Computed values

orthorhombic intermetallic CoRh in Pnma, No. 62
functional: MACE-MPA-0 (machine-learned potential)
GH: 101.4 GPa
polycrystalline Young's modulus (Hill): 264.1 GPa
Poisson's ratio (Voigt–Reuss–Hill average): 0.302
polycrystalline longitudinal elastic wave velocity vl: 5.821 km s⁻¹
polycrystalline transverse sound velocity: 3.098 km s⁻¹
Debye temperature from elastic constants: 441.5 K

orthorhombic LaFeIrSi2 (lanthanum iron iridium silicide) in F222, No. 22, F222-ordered
functional: PET-OMat-S (machine-learned potential)
GH: 85.50 GPa
polycrystalline Young's modulus (Hill): 209.4 GPa
highest Γ-point phonon frequency of the simulation cell: 410.7 cm⁻¹
total-energy difference E − E(ordered I-4m2): -6.019 meV/atom
Poisson's ratio (Voigt–Reuss–Hill average): 0.225
polycrystalline longitudinal elastic wave velocity vl: 5.287 km s⁻¹

trigonal PtTiS2Se2 in P-3m1, No. 164, -1.5% isotropic strain within the (11-20) plane
functional: r²SCAN+rVV10
strain energy: 2.715 meV/atom
half-trace of the in-plane stress tensor (compression negative): -1.417 GPa

trigonal Y3P2Bi in P-3m1, No. 164, under an applied pressure of 2 GPa
functional: r²SCAN
relative volume change: -2.417 %